DFT results

When perovskite yttrium orthoscandate(0 0 1) (film 10.8 angstroms in thickness) is calculated with DFT-LDA, the valence band maximum below the vacuum level is 5.9 eV.

When Ag1 Ga1 S4 Zn2(1 0 0) (I-42m, no. 121) (film 13.7 angstroms in thickness) is calculated with DFT (PBEsol), the valence band maximum below the vacuum level is 6.1 eV.

When the (100) surface of YTaN2O (Pnma) (11.4 Å film) is calculated with r2SCAN meta-GGA, the valence band maximum below the vacuum level is 5.6 eV.

When As2 Co2 Cu1 O8(0 0 1) (P-1, no. 2) (film 12.4 angstroms in thickness) is calculated with r2SCAN meta-GGA, the valence band maximum below the vacuum level is 6.5 eV.

When a (100)-oriented film of Eu1 F1 Sb1 Zn1 (thickness ~8 Å, As replacing the outermost Sb atoms) is calculated with DFT (PBEsol), the valence band maximum below the vacuum level is 2.6 eV.

When a (10-10)-oriented film of Cl6 Li1 Ti1 Tl2 (around 12 Å in thickness, indices relative to the ordered structure's axes, outermost Cl exchanged for F) is calculated with HSE06 hybrid DFT, the valence band maximum below the vacuum level is 5.7 eV.

When Cd1 O3 Pb1(10-11) (R-3, no. 148) (film 9.3 angstroms in thickness) is calculated with HSE06 hybrid DFT, the valence band maximum below the vacuum level is 7.4 eV.

We ran DFT (PBEsol) on Cl3 Cs1 Ga1(0 1 0) (P-1, no. 2) (film 6.6 angstroms in thickness) and found that its valence band maximum below the vacuum level is 5.9 eV.